Computed values

[HSE] Ta₃Sc₂C₄ (001) surface (space group C2/m), 6.9 Å film (remark: doubtful: it includes the strain energy of another functional's geometry): γ_surf = 1.8 J/m2
[GGA-PBEsol] AuPdV (110) surface (space group I4mm), 3.9 Å film: γ_surf = 1.9 J/m2
[OFR2] ScVB4 (space group P6/mmm), (11-20) surface, 9.1 Å film (remark: doubtful: it includes the strain energy of another functional's geometry): γ_surf = 3.3 J/m2
[optB88-vdW] Nb₃SiN (110) surface (space group Cmcm), 9.4 Å film (remark: doubtful: it includes the strain energy of another functional's geometry): γ_surf = 2.5 J/m2
[HSE] RbScHgBr6 (space group P312), (11-20) surface, 3.5 Å film: γ_surf = 0.1 J/m2
[EAM (force field)] Ru (ruthenium) (space group R3̄m), (112̄0) surface plane, 5.4 Å film: γ_surf = 3.0 J/m2
[DFT-LDA] Bi₂S₂Se (010) surface (space group Immm), 8.3 Å film (remark: doubtful: it includes the strain energy of another functional's geometry): γ_surf = 0.3 J/m2
[HSE12s] Mg5Se4Te (space group I-4m2), (100) surface, 4.3 Å film (remark: doubtful: it includes the strain energy of another functional's geometry): γ_surf = 0.4 J/m2